Calculations on KMnI3 (No. 62) with HSE06 yield a net spin moment of 0.00 Bohr magnetons per atom.

Calculations on Pd2AuCd8 (No. 71) with r2SCAN yield a net spin moment of 0.00 Bohr magnetons per atom.

With r2SCAN+rVV10, we obtain for As2O3 (P21) a net spin moment of 0.00 Bohr magnetons per atom.

With r2SCAN+rVV10, we obtain for Cd2SiTe4 (No. 121) a net spin moment of 0.00 Bohr magnetons per atom.

Calculations on In3GaAs4 (P-43m) with r2SCAN+rVV10 yield a net spin moment of 0.00 Bohr magnetons per atom.

Calculations on Ag2SnTeSe2 (No. 9) with r2SCAN+rVV10 yield a net spin moment of 0.00 Bohr magnetons per atom.

With r2SCAN, we obtain for Fe3PbSi2 (No. 191) a net spin moment of 0.00 Bohr magnetons per atom.

With HSE06+D3, we obtain for Na2PdS2 (No. 36) a net spin moment of 0.00 Bohr magnetons per atom.

With r2SCAN, we obtain for K2GeTeO6 (R3) a net spin moment of 0.00 Bohr magnetons per atom.

Calculations on Mg2GaSbN4 (No. 7) with r2SCAN yield a net spin moment of 0.00 Bohr magnetons per atom.

Calculations on ZrGeTe4 (No. 36) with r2SCAN+rVV10 yield a net spin moment of 0.00 Bohr magnetons per atom.

With r2SCAN, we obtain for Ti3NbC4 (No. 166) a net spin moment of 0.00 Bohr magnetons per atom.

With r2SCAN, we obtain for LaRh3Si2 (No. 74) a net spin moment of 0.00 Bohr magnetons per atom.

Calculations on antifluorite dilithium telluride with r2SCAN+rVV10 yield a net spin moment of 0.00 Bohr magnetons per atom.

With HSE06+D3, we obtain for C16H12N2ClF (No. 2) a net spin moment of 0.00 Bohr magnetons per atom.

With r2SCAN, we obtain for ScCo2 (Fd-3m) a net spin moment of 0.70 Bohr magnetons per atom.

Calculations on Si3As4 (No. 121) with r2SCAN yield a net spin moment of 0.00 Bohr magnetons per atom.

Calculations on ThNi2 (No. 191) with r2SCAN yield a net spin moment of 0.00 Bohr magnetons per atom.

Calculations on PtTe5 (No. 10) with r2SCAN yield a net spin moment of 0.00 Bohr magnetons per atom.

With HSE06, we obtain for Mg4VO5 (No. 12) a net spin moment of 0.00 Bohr magnetons per atom.

Calculations on YZrN2 (No. 166) with r2SCAN yield a net spin moment of 0.00 Bohr magnetons per atom.

Calculations on Zn2VO4 (No. 74) with r2SCAN+rVV10 yield a net spin moment of 0.00 Bohr magnetons per atom.

Calculations on SrEr2S4 (No. 62) with HSE06 (remark: 4f moments left out) yield a net spin moment of 0.00 Bohr magnetons per atom.

With r2SCAN, we obtain for Li6NBr3 (No. 14) a net spin moment of 0.00 Bohr magnetons per atom.